DFT results

Within r2SCAN, the (221) surface of LiNbRu2 (Fm-3m) is found to have a work function φ of 3.86 eV.
The (001) surface of YTi4Mn2 (I4/mmm) was studied in r2SCAN, where its work function φ equals 2.59 eV.
Within r2SCAN+rVV10, the (0001) face of Na₂HgGe (P6₃/mmc, hexagonal) is found to have a work function φ of 1.60 eV.
The (210) face of FeNiSi (Pnma, orthorhombic) was studied in r2SCAN, where its work function φ equals 4.89 eV.
Within r2SCAN, the (130) surface of Th2Mn2In (Cmmm) is found to have a work function φ of 3.86 eV.
Within r2SCAN, the (101̄4) face of ThZr₂Fe₉ (R3̄m, rhombohedral) is found to have a work function φ of 3.51 eV.
Within r2SCAN, the (111) face of WRe₃ (P4₂/mmc, tetragonal) is found to have a work function φ of 4.44 eV.
The (210) face of Cr₃ZnN (P4̄m2, tetragonal) was studied in r2SCAN, where its work function φ equals 3.99 eV.